Computed values

* orthorhombic KNbO2F2 (Cmc21): r2SCAN+rVV10 density 3.63 g/cm³, cohesive energy 5.62 eV/atom
* ThUB24 (P4/mmm): DFT (r2SCAN) density 5.67 g/cm³, energy above competing phases 19 meV/atom, cohesive energy 6.42 eV/atom, states at Fermi level 0.16 per eV per atom
* rocksalt GeS: r2SCAN+rVV10 density 4.49 g/cm³, cohesive energy 3.75 eV/atom, states at Fermi level 0.003 per eV per atom; vs lab value: GeS (Pnma): cohesive energy = 715 kJ/mol (heats of formation); GeS (amorphous): density = 3.31 g/cm³ (red-brown form, specific gravity)
* monoclinic Hf3Se2Br6 (P2/m): rev-vdW-DF2 density 6.46 g/cm³, energy above competing phases 101 meV/atom, states at Fermi level 0.34 per eV per atom